Task: estimate the B3LYP-D4/C-PCM result for the second intermediate in the aqueous oxidation of the Si-Ge bond of SiH2(OH)-Ge(SiH3)3 (a cluster model of SiGe) by H2O2 (3 further explicit waters, etchant at 1 mol/L, multistep oxidation; at this point: adduct).
Answer: Si(central)–Ge(leaving) bond length 2.397 Å

Q: What does B3LYP-D4/C-PCM give for the SiGe model cluster SiH2(OH)-GeH3 at the third transition state of its silicon–germanium bond cleavage by HF in aqueous medium (3 further explicit waters, etchant at 1 mol/L, associative path; at this point: 2 H transfers)?
A: The Si(central)–Ge(leaving) bond length is 4.145 Å and the imag. freq. (abs. value) is 1042 cm⁻¹.

Q: What does B3LYP-D4/C-PCM give for the third intermediate in the aqueous cleavage of the Si-Ge bond of SiH(OH)2-GeH3 (a cluster model of SiGe) by water (3 further explicit waters, in pure water, associative path; at this point: with the bond broken and a new group on the center)?
A: The Si(central)–Ge(leaving) bond length is 4.492 Å.

Q: What does B3LYP-D4/C-PCM give for the fourth transition state in the aqueous cleavage of the Si-Ge bond of SiH(GeH3)(OH)-GeH3 (a cluster model of SiGe) by HF2⁻ (3 further explicit waters, etchant at 1 mol/L, associative path; at this point: H transfer)?
A: The Si(central)–Ge(leaving) bond length is 7.194 Å and the imag. freq. (abs. value) is 693 cm⁻¹.

Q: What does B3LYP-D4/C-PCM give for the first-formed intermediate in the aqueous reaction of HF with the SiGe model cluster Si(GeH3)(OH)2-GeH3 that cleaves the silicon–germanium bond (3 further explicit waters, etchant at 1 mol/L, associative path; at this point: adduct)?
A: The Si(central)–Ge(leaving) bond length is 2.408 Å, the Si–F distance to the incoming group is 1.790 Å and the angle between the newly formed bond and the leaving-group bond is 87 degrees.

Task: estimate the B3LYP-D4/C-PCM result for the second TS in the Si-Ge bond-breaking reaction of the SiGe model cluster SiH2(OH)-Ge(SiH3)3 with HF2⁻(aq) (3 further explicit waters, etchant at 1 mol/L, associative path; at this point: Si-Ge breaks) (remark: the vibrations don't confirm a saddle).
Answer: Si(central)–Ge(leaving) bond length 3.575 Å and imag. freq. (abs. value) 16 cm⁻¹

Task: estimate the B3LYP-D4/C-PCM result for the second intermediate in the aqueous cleavage of the Si-Ge bond of SiH(SiH3)2-GeH3 (a cluster model of SiGe) by F⁻ (3 further explicit waters, etchant at 1 mol/L, associative path; at this point: with the bond broken and a new group on the center).
Answer: Si(central)–Ge(leaving) bond length 3.566 Å, Si–F distance to the incoming group 1.692 Å and angle between the newly formed bond and the leaving-group bond 167 degrees

Q: What does B3LYP-D4/C-PCM give for the first intermediate in the aqueous cleavage of the Si-Ge bond of SiH(GeH3)F-GeH3 (a cluster model of SiGe) by water (3 further explicit waters, in pure water, associative path; at this point: adduct)?
A: The Si(central)–Ge(leaving) bond length is 2.403 Å, the Si–O distance to the incoming group is 1.877 Å and the angle between the newly formed bond and the leaving-group bond is 90 degrees.

Q: What does B3LYP-D4/C-PCM give for the first intermediate in the cleavage of the Si–Ge bond of the SiGe cluster model SiHF2-GeH3 by HF2⁻ in water (3 further explicit waters, etchant at 1 mol/L, associative path; at this point: adduct)?
A: The Si(central)–Ge(leaving) bond length is 2.400 Å.

Task: estimate the B3LYP-D4/C-PCM result for the second transition state in the aqueous oxidation of the Si-Ge bond of SiH2(OH)-GeH3 (a cluster model of SiGe) by HO2⁻ (3 further explicit waters, etchant at 1 mol/L, multistep oxidation; at this point: Ge-O forms, Si-Ge breaks, O-O breaks and H transfer).
Answer: Si(central)–Ge(leaving) bond length 2.574 Å and imag. freq. (abs. value) 389 cm⁻¹

Q: What does B3LYP-D4/C-PCM give for the second intermediate in the aqueous cleavage of the Si-Ge bond of SiH2(OH)-Ge(SiH3)3 (a cluster model of SiGe) by F⁻ (3 further explicit waters, etchant at 1 mol/L, associative path; at this point: with the bond broken and a new group on the center)?
A: The Si(central)–Ge(leaving) bond length is 4.386 Å, the Si–F distance to the incoming group is 1.631 Å and the angle between the newly formed bond and the leaving-group bond is 134 degrees.

Task: estimate the B3LYP-D4/C-PCM result for the second intermediate species formed as HF splits the silicon–germanium bond of SiH(GeH3)(SiH3)-GeH3 (a cluster mimicking SiGe) in aqueous solution (3 further explicit waters, etchant at 1 mol/L, associative path; at this point: with the bond broken and a new group on the center).
Answer: Si(central)–Ge(leaving) bond length 3.691 Å, Si–F distance to the incoming group 1.670 Å and angle between the newly formed bond and the leaving-group bond 167 degrees